Ca2Fe2Sn2C (C2/m, no. 12)
functional: PET-OMat-S (machine-learned potential)
shear modulus (Hill average): 31.71 GPa
Young's modulus (Hill average): 81.00 GPa
Poisson's ratio (Hill average): 0.277
longitudinal speed of sound in a polycrystal: 4.420 km/s
transverse speed of sound in a polycrystal: 2.453 km/s
elastic Debye temperature: 300.3 K

HgCd5Se3Te3 (Pm, no. 6)
functional: SevenNet-0 (machine-learned potential)
lowest optical phonon at the zone centre (negative if imaginary): 20.31 cm⁻¹

Mg2Ge (Pnma, no. 62), -1.6% biaxial strain in the (001) plane
functional: hybrid DFT (HSE06)
density of states within about 0.4 eV of the Fermi level: 0.129 states/eV per atom

Sc8AsP3Te4 (R-3m, no. 166)
functional: PET-OMAD-S (machine-learned potential)
lowest optical phonon at the zone centre (negative if imaginary): 86.04 cm⁻¹

Ti2MoCu (Fm-3m, no. 225)
functional: EAM (force field)
shear modulus (Hill average): 48.90 GPa
Young's modulus (Hill average): 129.8 GPa
elastic constant C11: 157.9 GPa
elastic constant C12: 108.2 GPa
elastic constant C44: 76.75 GPa
Poisson's ratio (Hill average): 0.327

In5Ga3P4As4 (R3m)
functional: PET-MAD-S 1.6 (machine-learned potential)
formation energy: -0.4 eV per atom

Ca2PdH4 (I4/mmm, no. 139)
functional: SOGGA11
remark: without LO-TO splitting
highest zone-center phonon frequency: 1708 cm⁻¹

Ti4Mn3Fe (I4/mmm), +0.8% uniaxial strain along [001]
functional: DFT (r2SCAN)
density of states within about 0.4 eV of the Fermi level: 1.092 states/eV per atom
energy relative to the unstrained cell: 0.743 meV/atom
uniaxial stress, positive in tension: 2.390 GPa